Calculated properties

| Crystal | Space group | Case | Method | Remark | Substitution energy [eV] |
|---|---|---|---|---|---|
| LiAg3O2 | Ibam | Zn substituting for Li, 1 in 4 | GGA-PBEsol | - | 1.80 |
| cubic ordered Sn0.375Si0.125Ge0.5 | P-43m | B_Sn defect, on 1 of 12 sublattice sites | PBE+D3(BJ) | doubtful: it includes the strain energy of another functional's geometry | 1.00 |
| rhombohedral GeSc2Se2Te2 | R3m | P_Se defect (3-fold site), on 1 of 8 sublattice sites | DFT-LDA | doubtful: it includes the strain energy of another functional's geometry | 1.61 |
| alpha-aluminum fluoride | - | Si_Al defect, on 1 of 8 sublattice sites | MACE-MPA-0 (machine-learned potential) | doubtful | 4.61 |